Calculated properties

crystal; symmetry; case; theory; remark; result
ZnCu2CdSc4; R-3m; under biaxial strain of +1.5% in the (0001) plane, other dimensions fixed; DFT (r2SCAN); -; "⟨dNN⟩ 2.836 Å; shortest Cd–neighbor distance in the first coordination shell 2.960 Å; longest Cd bond length in the first coordination shell 3.351 Å"
K4LiCuAsP; Cm; -; PET-OMAD-S (machine-learned potential); -; bulk modulus B0 19 GPa
D022 vanadium trialuminide; -; under biaxial strain of +1% in the (110) plane; MVS; -; calculated E_gap 0.00 eV
Pb4PdPtBa2; Amm2; -; vdW-DF-C09; doubtful: it includes the strain energy of another functional's geometry; formation energy per atom -0.58 eV atom⁻¹
3R-Lu2CCl2; -; uniaxial ε_[1-100] = +2%, ε⊥ = 0; rev-vdW-DF2; -; "strain energy 3.559 meV/atom; uniaxial stress (tension positive) 2.976 GPa"
VReSe4; Cm; at 2 GPa; r2SCAN+D3(BJ); -; volume per atom 19.3 Å³ per atom
W2Co2NiRh; C2; -; DFT (r2SCAN); -; "shortest Co–neighbor distance in the first coordination shell 2.562 Å; longest Co bond length in the first coordination shell 2.721 Å"
AlInB2N4; P3m1; -; DFT (r2SCAN); without LO-TO splitting; top zone-centre optical mode 1160 cm⁻¹